Simulation summary

Within r²SCAN+rVV10, RuO4 adsorbed on a full inhibitor layer of 1,3-dimethylimidazol-2-ylidene (bound by IMe → C5H7N2* + ½ H2; 3.8 per nm²) on bare Ru(0001) slab (1.57 nm² surface unit cell) (remark: the adsorbed precursor is ionized, so this holds only at about one per cell) is found to have a shortest distance from the molecule's O to an inhibitor's H of 2.08 Å, a Ru height of the precursor above the pristine layer's top heavy atom of 1.7 Å and a net charge of the adsorbed molecule by Bader charge analysis of -0.98 e.

An O atom (bonded to 1 In, 2 Ga and 1 Zn; 3.75 Å from the defect) at an O vacancy holding two H (charge 0; as two H on metals; the missing O was bonded to 2 In and 2 Ga; nearest metals Ga at 1.8 Å, In at 2.1 Å, Ga at 2.4 Å, In at 2.5 Å and In at 3.6 Å) in a-InGaZnO₄ (cooling rate 270 K/ps) was studied in LAK on r²SCAN geometries (remark: such values missed their lab check; a learned potential made the glass), where its nuclear quadrupole coupling constant C_Q of ¹⁷O equals -2.61 MHz.

Within r²SCAN+rVV10//rev-vdW-DF2, the reaction IrCl(CO)3(g) + 1/2 H2(g) → Ir(s) + 3 CO(g) + HCl(g) (remark: this method missed its lab check, putting depositions too far uphill) is found to have a ZPE-uncorrected reaction energy (electronic energies only) of 2.02 eV, a Gibbs reaction energy at 200 °C, all gases at 1 bar each of 0.24 eV, a Gibbs reaction energy at 300 °C, all gases at 1 bar each of -0.10 eV and a Gibbs reaction energy at 400 °C, all gases at 1 bar each of -0.43 eV.

Within r²SCAN+rVV10, an N atom (in C9H24HfN3; bonded to 2 C and Hf; accepting an H bond from N; one of 3 alike) of the adsorbed product of the step N-H* + Hf(NEtMe)4 → N-Hf(NEtMe)3* + HNEtMe on (0001) surface of β-Si₃N₄ with NH₂ and NH coverages of 6.0 and 6.0 nm⁻² (areal coverage of 0.67 per square nanometer) (remark: the product may have lower forms) is found to have a shortest N–C bond length of 1.45 Å, a N-C bond length (max) of 1.46 Å, a N-Hf bond distance of 2.12 Å, a H···acceptor distance of the hydrogen bond accepted from N of 2.13 Å and a vertical distance above the highest heavy atom of the adsorbate-free surface of 2.5 Å.